Simulation summary

Calculations on the reaction CH3* + H* → CH4(g) (recombinative desorption) at two neighbouring atoms of a step's edge (Ge-CH3 and Ge-H) on otherwise H-passivated Si(001)-2×1 surface with non-rebonded SB steps (surface cell area 4.73 nm²) with transition-state theory on rev-vdW-DF2//r2SCAN+rVV10 (remark: r2SCAN+rVV10 missed its lab check on barriers; a spin crossing wasn't calculated; a state with two lone dangling bonds may have a lower, spin-polarized form) yield a lg(k/s⁻¹) at 400 °C of -3.4, a lg(k/s⁻¹) at 600 °C of 0.4, a lg(k/s⁻¹) at 800 °C of 2.7 and a lg(k/s⁻¹) at 1000 °C of 4.4.

Calculations on the reaction SnH2* → SnH* + H* (decomposition of an adsorbed fragment; the group's H moves to a surface Si atom that is bonded to its site) bridging neighbouring atoms of two dimers in one row (Si and Si) on Si(001)-(2×1), bare except at the reaction site (surface cell area 2.36 nm²) with transition-state theory on HSE06-D3(BJ)//r2SCAN+rVV10 (remark: r2SCAN+rVV10 missed its lab check on barriers; a state with two lone dangling bonds may have a lower, spin-polarized form) yield a lg(k/s⁻¹) at 400 °C of 8.7, a lg(k/s⁻¹) at 600 °C of 9.7, a lg(k/s⁻¹) at 800 °C of 10.3 and a lg(k/s⁻¹) at 1000 °C of 10.7.

Calculations on the reaction O-H* + O-BCl2* → (O)2BCl* + HCl (later ligand exchange; following O-H* + BCl3 → O-BCl2* + HCl; the grafted B is bonded to one O of the surface) on silanol-terminated SiO₂(101) in the α-cristobalite structure, α_OH = 4.9 OH/nm² (single silanols only) (surface cell area 1.63 nm²) with transition-state theory on HSE06-D3(BJ)//r2SCAN+rVV10 (remark: r2SCAN+rVV10 missed its lab check on barriers) yield a lg(k/s⁻¹) at 100 °C of 0.2, a lg(k/s⁻¹) at 200 °C of 2.4, a lg(k/s⁻¹) at 300 °C of 3.8 and a lg(k/s⁻¹) at 400 °C of 4.8.